DFT results

Calculations on monoclinic silver chromium rhodium sulfide (Ag$_2$Cr$_2$RhS$_6$) (C2/m, monoclinic) (300 K) with DFT (r2SCAN) yield a frequency below which phonons contribute 50% of κ$_L$ in 100 nm grains of 79 cm-1 and a frequency below which phonons contribute 90% of κ$_L$ in 100 nm grains of 159 cm-1.
Calculations on NaNiIO6 (P312) (at 600 K) with DFT (r2SCAN) yield a frequency below which phonons contribute 50% of κ$_L$ in 100 nm grains of 96 cm-1 and a frequency below which phonons contribute 90% of κ$_L$ in 100 nm grains of 258 cm-1.
With DFT (r2SCAN), we obtain for rhombohedral palladium platinum fluoride (PdPtF$_6$) (R$\bar{3}$, rhombohedral) (600 K) a frequency below which phonons contribute 50% of κ$_L$ in 100 nm grains of 59 cm-1 and a frequency below which phonons contribute 90% of κ$_L$ in 100 nm grains of 108 cm-1.
With r2SCAN+U, we obtain for monoclinic magnesium nickel tantalum oxide (Mg$_2$NiTa$_2$O$_8$) (C2/c, monoclinic) (300 K) a frequency below which phonons contribute 50% of κ$_L$ in 100 nm grains of 75 cm-1 and a frequency below which phonons contribute 90% of κ$_L$ in 100 nm grains of 337 cm-1.
Calculations on CsDyCdTe3 (Cmcm) (at 300 K) with r2SCAN+rVV10 yield a frequency below which phonons contribute 50% of κ$_L$ in 100 nm grains of 34 cm-1 and a frequency below which phonons contribute 90% of κ$_L$ in 100 nm grains of 86 cm-1.
Calculations on monoclinic CsCrP2O7 (P21/c, #14) (at 300 K) with r2SCAN+U yield a frequency below which phonons contribute 50% of κ$_L$ in 100 nm grains of 85 cm-1 and a frequency below which phonons contribute 90% of κ$_L$ in 100 nm grains of 350 cm-1.
With r2SCAN+rVV10, we obtain for BaSrTe2 (R-3m) (at 300 K) a frequency below which phonons contribute 50% of κ$_L$ in 100 nm grains of 60 cm-1 and a frequency below which phonons contribute 90% of κ$_L$ in 100 nm grains of 92 cm-1.
With DFT (r2SCAN), we obtain for cubic platinum(IV) sulfide (Fd$\bar{3}$m, cubic) (600 K) a frequency below which phonons contribute 50% of κ$_L$ in 100 nm grains of 65 cm-1 and a frequency below which phonons contribute 90% of κ$_L$ in 100 nm grains of 139 cm-1.
With r2SCAN+rVV10, we obtain for ErAgTe2 (P-421m) (at 300 K) a frequency below which phonons contribute 50% of κ$_L$ in 100 nm grains of 32 cm-1 and a frequency below which phonons contribute 90% of κ$_L$ in 100 nm grains of 89 cm-1.
Calculations on tetragonal manganese(IV) oxide (P4$_2$/m, tetragonal) (300 K) with r2SCAN+U yield a frequency below which phonons contribute 50% of κ$_L$ in 100 nm grains of 165 cm-1 and a frequency below which phonons contribute 90% of κ$_L$ in 100 nm grains of 332 cm-1.
With r2SCAN+U, we obtain for tetragonal LiCaUF8 (I-4, #82) (at 300 K) a frequency below which phonons contribute 50% of κ$_L$ in 100 nm grains of 34 cm-1 and a frequency below which phonons contribute 90% of κ$_L$ in 100 nm grains of 182 cm-1.
With r2SCAN+rVV10, we obtain for triclinic GaInSe$_2$Te$_2$Zn (P1, triclinic) (600 K) a frequency below which phonons contribute 50% of κ$_L$ in 100 nm grains of 36 cm-1 and a frequency below which phonons contribute 90% of κ$_L$ in 100 nm grains of 68 cm-1.